We ran HSE06 on r²SCAN geometries on an O atom (bonded to 1 In, 1 Ga and 2 Zn; 3.60 Å from the defect) at an O vacancy (charge 0; the missing O was bonded to 1 In, 2 Ga and 1 Zn; nearest metals In at 1.7 Å, Ga at 2.0 Å, Zn at 2.1 Å, Ga at 2.2 Å and In at 3.7 Å) in amorphous In-Ga-Zn-O (In:Ga:Zn = 3:1:2) (remark: such values missed their lab check; a learned potential made the glass; it may ionize in a larger cell) and found that its ¹⁷O quadrupole coupling constant (C_Q) is -2.44 MHz.
When a Zn atom (bonded to 4 O; 3.35 Å from the defect) at an O vacancy holding one H (charge +1; as H on metal; the missing O was bonded to 1 In, 1 Ga and 1 Zn; nearest metals Ga at 1.5 Å, Zn at 2.4 Å, In at 3.3 Å, Zn at 3.4 Å and Zn at 3.4 Å) in amorphous InGaZnO4 of low density (5.24 g/cm³) is calculated with LAK on r²SCAN geometries (remark: such values missed their lab check; a learned potential made the glass), the ⁶⁷Zn quadrupole coupling constant (C_Q) is -21.4 MHz.
When the ligand-exchange channel of the gas-phase TiBr4 + SiH3N(CH3)2 reaction leading to Ti(N(CH3)2)Br3 + SiH3Br is calculated with ωB97X-D3(BJ), the singlet TS entropy relative to isolated reactants (T = 298 K, p = 1 bar) is -191.9 J/(mol K) and the ZPE correction to the singlet barrier height measured from the isolated reactants is 7.0 kJ/mol.
We ran RPBE on a missing Y atom in Al2Y (Fd-3m) (remark: the same calculation in r2SCAN missed its lab check on diffusion in compounds) and found that its migration barrier is 0.58 eV and its Ea of diffusion including the defect formation energy, stoichiometric compound at 300 °C is 2.17 eV.
When Hf on the W site in 2H-tungsten diselenide is calculated with HSE (remark: spin-orbit coupling matters here, and is left out; less sure for a partly filled d or f shell; a lower state may be missing), the (0/-1) charge transition level above the VBM is 0.25 eV and the (0/-1) charge transition level below the CBM is 1.27 eV.
We ran rev-vdW-DF2 on a free-standing 2H-MoS2 monolayer containing N_S next to V_S in the opposite S sublayer (remark: a lower bound, as the guest's own compounds aren't counted; not checked against measurements) and found that its formation energy of the neutral defect under Mo-rich conditions, with μ_N referenced to N2 gas is 1.27 eV and its formation energy of the neutral defect under S-rich conditions, with μ_N referenced to N2 gas is 3.94 eV.
When atomic N on the stepped Ir(211) surface (N at its most stable site, 1.4 atoms/nm²) is calculated with r²SCAN+rVV10 on rescaled rev-vdW-DF2 geometries (remark: the same calculation in rev-vdW-DF2 missed its lab check on pure metals), the ΔE_N = E(N*) + (3/2) E(H2, gas) − E(*) − E(NH3, gas) is 0.26 eV.
When an isolated pair of neutral Be and Mg atoms (lowest electronic state found, classical scattering by the repulsive part of the potential, Be striking Mg at rest, by laboratory energy) is calculated with scalar-relativistic r²SCAN (remark: not checked against measurements), the nuclear stopping cross section at 137 eV is 79.1 eV Å², the nuclear stopping cross section at 411 eV is 114 eV Å², the nuclear stopping cross section at 1371 eV is 133 eV Å² and the nuclear stopping cross section at 4112 eV is 124 eV Å².
We ran LDA on wurtzite AlN with In on 33.3% of the cation sites ((0001) film at +1% biaxial strain, one quasi-random Al32In16N48 cell) (remark: not checked against measurements) and found that its longitudinal bulk acoustic wave velocity along the c axis, open circuit is 8.21 km/s.
We ran B3LYP-D4/C-PCM on the first saddle point on the reaction path for Ga–As bond rupture by H3PO4 in water-solvated Ga(OH)2(H2O)-AsH2 (cluster model for GaAs) (1 further explicit water, etchant at 1 mol/L, a path on which the metal first binds the new group; at this point: Ga-O forms) and found that its Ga(central)–As(leaving) bond length is 2.405 angstrom, its unsigned wavenumber of the imaginary mode is 53 1/cm, its Ga···O distance for the bond being formed is 2.914 angstrom and its angle between the incoming and leaving groups at the reaction center is 79 degrees.
When an AP-stacked WSe2/MoSe2 vdW heterobilayer (bottom → top, AbA BaB) (site order bottom to top, uppercase = anion, coherently strained layers) is calculated with LDA (remark: not checked against measurements), the VBM relative to the vacuum level above is -5.294 eV and the CBM vs. vacuum (top surface) is -4.137 eV.
When aqueous Ge-Si scission with F⁻ as the etching species (GeHF2-SiH3 cluster for SiGe) (with 3 extra explicit water molecules and 1 M etchant, via an associative route) is calculated with DLPNO-CCSD(T)/CBS//B3LYP-D4 plus ωB97M-V/SMD solvation (remark: this method missed its lab check; the change with temperature is unreliable; B3LYP-D4 and ωB97M-V disagree, so the saddle may be misplaced; ωB97M-V's barriers for Ge and SiGe are far above those from measured etch rates), the log10 of the Eyring rate constant per bond (s⁻¹) at 80 °C and 1 M etchant is -13.6.